Compound; System; Theory; Remark; Ti-Cl distance in the transition state (breaking bond) [Å]; Magnitude of the transition state's imaginary frequency (rigid slab) [cm-1]; Net Bader charge on the adsorbate in the transition state [e]; Zero-point correction to the forward barrier [eV]
reaction Ti(N(CH3)2)2Cl2* → Ti(N(CH3)2)2Cl* + Cl* on Al-terminated Al3Ti(110) precovered with 17.1 H per nm²; cell cross-section 1.4 nm^2; rev-vdW-DF2; "the barrier may be far too high, as the path may not begin at the reactant's lowest pose; the layer rearranges into a higher form than its reference, and a lower one may exist; the search may have missed a lower arrangement of the layer"; 3.60; 26; -0.24; -0.04